DFT results

## gas-phase electron-impact dissociative ionization HfHCl3 + e⁻ → Cl⁺ + HfHCl2 + 2e⁻
r²SCAN-D4//ωB97X-D3(BJ) results
remark: not checked against measurements
thermochemical threshold energy at 0 K: 18.45 eV

## gas-phase dissociative electron attachment e⁻ + GaMe(AsH3) → Ga(AsH3) + CH3⁻
B2GP-PLYP-D3(BJ)//ωB97X-D3(BJ) results
remark: not checked against measurements
thermochemical threshold energy at 0 K: 2.61 eV